Simulation summary

Formula	Space group	Case	Method	Result
K3Ir9In3Sn8	R32	-	r²SCAN	magnetic moment per atom 0.00 μB/atom
Mg2In2N3	P-3m1	-	r²SCAN	mean atomic volume 13.7 A^3/atom
actinium(III) iodide	P2_1/m	(101) facet	r²SCAN+rVV10	E_surf 0.16 J m⁻²
Si3O5	P1	-	r²SCAN+U	ΔHf -2.83 eV per atom
Ru3Ga	C2/m	-	DFT-LDA	modulus of rigidity (G) 139 GPa; elastic modulus 361 GPa
ordered Ge0.125Si0.875O2	P3_121	-	r²SCAN	ΔHf -2.86 eV per atom
ScRu2Sb	Fm-3m	(210) surface	r²SCAN+rVV10	E_surf 2.46 J m⁻²
ordered Sn0.7Ge0.3O2	Cmmm	-	HSE	theoretical energy gap 2.60 eV